compound & symmetry & system & method & remark & result \\
\hline
BaPbF6 & R-3 & interstitial Na & r²SCAN & may include the filling of a band & binding energy of one added Na atom 2.05 eV; voltage for one added Na atom 2.05 V \\
Na$_8$Si$_7$O$_{18}$ & R$\bar{3}$m & interstitial sodium ($\mathrm{Na_{i}}$) & r²SCAN & - & binding energy of one added Na atom -2.29 eV; voltage for one added Na atom -2.29 V; volume that one added Na atom takes up 11.8 Å³; change of the cell's net moment with one Na atom added 0.00 μB; voltage at which the first Na enters -2.29 V \\
Na$_2$SiO$_3$ & Pnma & interstitial sodium ($\mathrm{Na_{i}}$) & r²SCAN & - & binding energy of one added Na atom -1.67 eV; voltage for one added Na atom -1.67 V; volume that one added Na atom takes up 67.8 Å³ \\